DFT results

| crystal | symmetry | method | remark | formation energy from the elements [eV/atom] |
|---|---|---|---|---|
| hexagonal In1 S2 Ta1 | P-6m2 | PW91 | - | -0.97 |
| monoclinic Co2 Pt5 Ru1 Si8 | Cm | DFT-LDA | doubtful: it includes the strain energy of another functional's geometry | -0.73 |
| cubic Fe3 N1 V1 | Pm-3m | DFT (PBEsol) | doubtful | -0.14 |
| RhCu | Cmmm | PET-OMat-S (machine-learned potential) | - | 0.15 |
| Al2SeS | P-6m2 | PBE+D3(BJ) | - | -0.78 |
| FeNi | R-3m | DFT (PBE) | - | 0.00 |
| hexagonal Mo1 S4 W1 | P-6m2 | optB88-vdW | - | -1.06 |
| tetragonal Ba3 O12 Sn2 Sr1 Zr2 | I4mm | DFT (PBEsol) | - | -2.84 |